First-principles data

Calculations on TiCr3Na3O8 (No. 166) with r2SCAN+U yield a closest Ti–O contact distance of 1.96 Å, a closest Cr–O contact distance of 2.01 Å and a closest Na–O contact distance of 2.37 Å. With DFT-r2SCAN, we obtain for AlZrIr2 (No. 139) an absorption cross section per unit volume of a small sphere in water from 400 to 700 nm of 12 μm²/μm³ and an absorption cross section per unit volume of a small sphere in water from 700 to 1350 nm of 2.2 μm²/μm³. With DFT-r2SCAN, we obtain for GaInMgSc (No. 47) an interband ε2 at 0.5 eV of 24, an interband ε2 at 0.75 eV of 21, an interband ε2 at 1 eV of 19, an interband ε2 at 1.25 eV of 19, an interband ε2 at 1.5 eV of 34 and an interband ε2 at 2 eV of 33. Calculations on Cu2Ca2BaGe2 (No. 166) with DFT-r2SCAN yield a closest Cu–Ge contact distance of 2.60 Å, a closest Ca–Ge contact distance of 2.92 Å and a closest Ba–Cu contact distance of 3.52 Å. Calculations on PdSbS (No. 29) with DFT-r2SCAN yield an average atomic basin volume of palladium from Bader analysis of 17.9 Å3, an average atomic basin volume of antimony from Bader analysis of 21.9 Å3 and an average atomic basin volume of sulfur from Bader analysis of 21.1 Å3. With DFT-r2SCAN, we obtain for Li3TaO4 (I4/mmm) a shear modulus G of 107 GPa, a modulus of elasticity of 247 GPa, a Poisson ratio (ν) of 0.16, a mass per unit volume of 6.20 g/cm3, a hydrostatic bulk modulus of 95.4 GPa and an A^U of 1.4. Calculations on PdSe2S4Cl2 (No. 2) with r2SCAN+rVV10 yield an average atomic basin volume of palladium from Bader analysis of 19.2 Å3, an average atomic basin volume of selenium from Bader analysis of 21.7 Å3, an average atomic basin volume of sulfur from Bader analysis of 24.6 Å3 and an average atomic basin volume of chlorine from Bader analysis of 28.1 Å3. Calculations on Al10Ir2Sr (No. 63) with DFT-r2SCAN yield an elastic stiffness constant C11 of 233 GPa, an elastic stiffness constant C12 of 64.7 GPa, an elastic stiffness constant C13 of 60.4 GPa, an elastic stiffness constant C22 of 246 GPa, an elastic stiffness constant C23 of 58.7 GPa and an elastic stiffness constant C33 of 226 GPa.